DFT results

* Al(dmap)(CH3)2 adsorbed on Cu(111), dmap: 1-dimethylamino-2-propoxide: rev-vdW-DF2 minimum bond length from adsorbed-species oxygen to surface copper 2.16 Å, r(Al–C) within the adsorbate 1.97 Å, longest carbon-carbon bond length in the adsorbate 1.55 Å, r(Al–O) within the adsorbate 1.82 Å, r(C–O) within the adsorbate 1.44 Å, r(Al–N) within the adsorbate 2.06 Å